{"compound": "intermetallic Mg8Ir2Pt", "space_group": "Immm", "method": "r2SCAN", "imaginary dielectric function ε_2 (interband only) at 3 eV": 10, "imaginary dielectric function ε_2 (interband only) at 5 eV": 3.4}
{"compound": "intermetallic Y2Ir2Ga3", "space_group": "C2/m", "method": "r2SCAN", "imaginary dielectric function ε_2 (interband only) at 0.5 eV": 36, "imaginary dielectric function ε_2 (interband only) at 0.75 eV": 35, "imaginary dielectric function ε_2 (interband only) at 1 eV": 29, "imaginary dielectric function ε_2 (interband only) at 1.25 eV": 27, "imaginary dielectric function ε_2 (interband only) at 1.5 eV": 20, "imaginary dielectric function ε_2 (interband only) at 2 eV": 14}
{"compound": "intermetallic YMg4Ga2", "space_group": "Cmmm", "method": "r2SCAN", "imaginary dielectric function ε_2 (interband only) at 3 eV": 12, "imaginary dielectric function ε_2 (interband only) at 5 eV": 4.2}
{"compound": "La3In7", "space_group": "Cmmm", "method": "r2SCAN", "imaginary dielectric function ε_2 (interband only) at 0.5 eV": 84, "imaginary dielectric function ε_2 (interband only) at 0.75 eV": 75, "imaginary dielectric function ε_2 (interband only) at 1 eV": 63, "imaginary dielectric function ε_2 (interband only) at 1.25 eV": 49, "imaginary dielectric function ε_2 (interband only) at 1.5 eV": 36, "imaginary dielectric function ε_2 (interband only) at 2 eV": 22}
{"compound": "CuInTiSe2S", "space_group": "Cmcm", "method": "r2SCAN", "imaginary dielectric function ε_2 (interband only) at 3 eV": 9.1, "imaginary dielectric function ε_2 (interband only) at 5 eV": 8.2}
{"compound": "intermetallic Nb6MoRu5", "space_group": "Immm", "method": "r2SCAN", "imaginary dielectric function ε_2 (interband only) at 3 eV": 28, "imaginary dielectric function ε_2 (interband only) at 5 eV": 19}
{"compound": "intermetallic TaRhIrPt", "space_group": "Pmmm", "method": "r2SCAN", "imaginary dielectric function ε_2 (interband only) at 3 eV": 35, "imaginary dielectric function ε_2 (interband only) at 5 eV": 11}
{"compound": "magnesium silver antimonide (MgAg4Sb2)", "space_group": "R-3m", "method": "r2SCAN", "imaginary dielectric function ε_2 (interband only) at 0.5 eV": 15, "imaginary dielectric function ε_2 (interband only) at 0.75 eV": 6.8, "imaginary dielectric function ε_2 (interband only) at 1 eV": 9.3, "imaginary dielectric function ε_2 (interband only) at 1.25 eV": 15, "imaginary dielectric function ε_2 (interband only) at 1.5 eV": 22, "imaginary dielectric function ε_2 (interband only) at 2 eV": 28}
{"compound": "Heusler Ni2NbGa", "space_group": "Fm-3m", "method": "r2SCAN", "imaginary dielectric function ε_2 (interband only) at 0.5 eV": 32, "imaginary dielectric function ε_2 (interband only) at 0.75 eV": 32, "imaginary dielectric function ε_2 (interband only) at 1 eV": 29, "imaginary dielectric function ε_2 (interband only) at 1.25 eV": 19, "imaginary dielectric function ε_2 (interband only) at 1.5 eV": 13, "imaginary dielectric function ε_2 (interband only) at 2 eV": 19}
{"compound": "intermetallic V4MoRu3", "space_group": "Pmmm", "method": "r2SCAN", "imaginary dielectric function ε_2 (interband only) at 3 eV": 31, "imaginary dielectric function ε_2 (interband only) at 5 eV": 13}
{"compound": "Ca2Zn5Ge3", "space_group": "P-4m2", "method": "r2SCAN", "imaginary dielectric function ε_2 (interband only) at 3 eV": 15, "imaginary dielectric function ε_2 (interband only) at 5 eV": 6.9}
{"compound": "calcium scandium hafnium phosphide (Ca2ScHfP4)", "space_group": "P2/m", "method": "r2SCAN", "imaginary dielectric function ε_2 (interband only) at 0.5 eV": 18, "imaginary dielectric function ε_2 (interband only) at 0.75 eV": 15, "imaginary dielectric function ε_2 (interband only) at 1 eV": 6.8, "imaginary dielectric function ε_2 (interband only) at 1.25 eV": 10, "imaginary dielectric function ε_2 (interband only) at 1.5 eV": 12, "imaginary dielectric function ε_2 (interband only) at 2 eV": 9.7}
{"compound": "calcium palladium platinum germanide (Ca2PdPt4Ge3)", "space_group": "P-4m2", "method": "r2SCAN", "imaginary dielectric function ε_2 (interband only) at 3 eV": 8.7, "imaginary dielectric function ε_2 (interband only) at 5 eV": 6.9}
{"compound": "GaSn2Bi", "space_group": "R3m", "method": "r²SCAN+rVV10", "imaginary dielectric function ε_2 (interband only) at 3 eV": 11, "imaginary dielectric function ε_2 (interband only) at 5 eV": 3.1}
{"compound": "Ba3Pd6In5", "space_group": "Immm", "method": "r2SCAN", "imaginary dielectric function ε_2 (interband only) at 0.5 eV": 77, "imaginary dielectric function ε_2 (interband only) at 0.75 eV": 42, "imaginary dielectric function ε_2 (interband only) at 1 eV": 30, "imaginary dielectric function ε_2 (interband only) at 1.25 eV": 23, "imaginary dielectric function ε_2 (interband only) at 1.5 eV": 18, "imaginary dielectric function ε_2 (interband only) at 2 eV": 12}
{"compound": "intermetallic BaHg2", "space_group": "P6/mmm", "method": "r2SCAN", "imaginary dielectric function ε_2 (interband only) at 0.5 eV": 44, "imaginary dielectric function ε_2 (interband only) at 0.75 eV": 38, "imaginary dielectric function ε_2 (interband only) at 1 eV": 27, "imaginary dielectric function ε_2 (interband only) at 1.25 eV": 22, "imaginary dielectric function ε_2 (interband only) at 1.5 eV": 19, "imaginary dielectric function ε_2 (interband only) at 2 eV": 10}
{"compound": "ordered VW0.8Mo0.2", "space_group": "P4/mmm", "method": "r2SCAN", "imaginary dielectric function ε_2 (interband only) at 3 eV": 21, "imaginary dielectric function ε_2 (interband only) at 5 eV": 21}
{"compound": "yttrium cobalt aluminum silicide (Y3CoAl3Si2)", "space_group": "P-62m", "method": "r2SCAN", "imaginary dielectric function ε_2 (interband only) at 0.5 eV": 12, "imaginary dielectric function ε_2 (interband only) at 0.75 eV": 7.2, "imaginary dielectric function ε_2 (interband only) at 1 eV": 17, "imaginary dielectric function ε_2 (interband only) at 1.25 eV": 21, "imaginary dielectric function ε_2 (interband only) at 1.5 eV": 20, "imaginary dielectric function ε_2 (interband only) at 2 eV": 23}
{"compound": "Sr2Ir4GeSb3", "space_group": "P-4m2", "method": "r2SCAN", "imaginary dielectric function ε_2 (interband only) at 0.5 eV": 47, "imaginary dielectric function ε_2 (interband only) at 0.75 eV": 53, "imaginary dielectric function ε_2 (interband only) at 1 eV": 36, "imaginary dielectric function ε_2 (interband only) at 1.25 eV": 32, "imaginary dielectric function ε_2 (interband only) at 1.5 eV": 19, "imaginary dielectric function ε_2 (interband only) at 2 eV": 11}
{"compound": "intermetallic Na2HgIn3", "space_group": "Pmm2", "method": "r2SCAN", "imaginary dielectric function ε_2 (interband only) at 0.5 eV": 28, "imaginary dielectric function ε_2 (interband only) at 0.75 eV": 19, "imaginary dielectric function ε_2 (interband only) at 1 eV": 20, "imaginary dielectric function ε_2 (interband only) at 1.25 eV": 20, "imaginary dielectric function ε_2 (interband only) at 1.5 eV": 26, "imaginary dielectric function ε_2 (interband only) at 2 eV": 27}
{"compound": "intermetallic SrScAg2", "space_group": "P4/mmm", "method": "r2SCAN", "imaginary dielectric function ε_2 (interband only) at 3 eV": 6.3, "imaginary dielectric function ε_2 (interband only) at 5 eV": 4.7}
{"compound": "ytterbium nickel boride (YbNiB4)", "space_group": "Pbam", "method": "r2SCAN", "imaginary dielectric function ε_2 (interband only) at 0.5 eV": 59, "imaginary dielectric function ε_2 (interband only) at 0.75 eV": 49, "imaginary dielectric function ε_2 (interband only) at 1 eV": 32, "imaginary dielectric function ε_2 (interband only) at 1.25 eV": 23, "imaginary dielectric function ε_2 (interband only) at 1.5 eV": 19, "imaginary dielectric function ε_2 (interband only) at 2 eV": 13}
{"compound": "LaPt10Bi", "space_group": "Pmmm", "method": "r2SCAN", "imaginary dielectric function ε_2 (interband only) at 3 eV": 16, "imaginary dielectric function ε_2 (interband only) at 5 eV": 6.6}
{"compound": "intermetallic Ca2YSc", "space_group": "P4mm", "method": "r2SCAN", "imaginary dielectric function ε_2 (interband only) at 0.5 eV": 47, "imaginary dielectric function ε_2 (interband only) at 0.75 eV": 47, "imaginary dielectric function ε_2 (interband only) at 1 eV": 39, "imaginary dielectric function ε_2 (interband only) at 1.25 eV": 29, "imaginary dielectric function ε_2 (interband only) at 1.5 eV": 21, "imaginary dielectric function ε_2 (interband only) at 2 eV": 10}
{"compound": "intermetallic CaScMg2", "space_group": "P4/mmm", "method": "r2SCAN", "imaginary dielectric function ε_2 (interband only) at 0.5 eV": 55, "imaginary dielectric function ε_2 (interband only) at 0.75 eV": 37, "imaginary dielectric function ε_2 (interband only) at 1 eV": 20, "imaginary dielectric function ε_2 (interband only) at 1.25 eV": 17, "imaginary dielectric function ε_2 (interband only) at 1.5 eV": 12, "imaginary dielectric function ε_2 (interband only) at 2 eV": 12}
{"compound": "intermetallic MoBe12", "space_group": "I4/mmm", "method": "r2SCAN", "imaginary dielectric function ε_2 (interband only) at 0.5 eV": 54, "imaginary dielectric function ε_2 (interband only) at 0.75 eV": 46, "imaginary dielectric function ε_2 (interband only) at 1 eV": 39, "imaginary dielectric function ε_2 (interband only) at 1.25 eV": 33, "imaginary dielectric function ε_2 (interband only) at 1.5 eV": 28, "imaginary dielectric function ε_2 (interband only) at 2 eV": 13}
{"compound": "BaSr2Zn9", "space_group": "R-3m", "method": "r2SCAN", "imaginary dielectric function ε_2 (interband only) at 3 eV": 8.5, "imaginary dielectric function ε_2 (interband only) at 5 eV": 3.8}
{"compound": "lanthanum platinum silicide (LaPt2Si)", "space_group": "Cmcm", "method": "r2SCAN", "imaginary dielectric function ε_2 (interband only) at 0.5 eV": 59, "imaginary dielectric function ε_2 (interband only) at 0.75 eV": 35, "imaginary dielectric function ε_2 (interband only) at 1 eV": 22, "imaginary dielectric function ε_2 (interband only) at 1.25 eV": 17, "imaginary dielectric function ε_2 (interband only) at 1.5 eV": 12, "imaginary dielectric function ε_2 (interband only) at 2 eV": 13}
{"compound": "intermetallic Mg3Cu8In", "space_group": "P3m1", "method": "r2SCAN", "imaginary dielectric function ε_2 (interband only) at 0.5 eV": 164, "imaginary dielectric function ε_2 (interband only) at 0.75 eV": 85, "imaginary dielectric function ε_2 (interband only) at 1 eV": 51, "imaginary dielectric function ε_2 (interband only) at 1.25 eV": 22, "imaginary dielectric function ε_2 (interband only) at 1.5 eV": 12, "imaginary dielectric function ε_2 (interband only) at 2 eV": 12}
{"compound": "intermetallic Cr2CoIr", "space_group": "P4/mmm", "method": "r2SCAN", "imaginary dielectric function ε_2 (interband only) at 3 eV": 29, "imaginary dielectric function ε_2 (interband only) at 5 eV": 7.9}
{"compound": "intermetallic SrMg", "space_group": "Pm-3m", "method": "r2SCAN", "imaginary dielectric function ε_2 (interband only) at 3 eV": 4.6, "imaginary dielectric function ε_2 (interband only) at 5 eV": 1.3}
{"compound": "Hf5S8", "space_group": "R-3m", "method": "r2SCAN", "imaginary dielectric function ε_2 (interband only) at 3 eV": 10, "imaginary dielectric function ε_2 (interband only) at 5 eV": 4.7}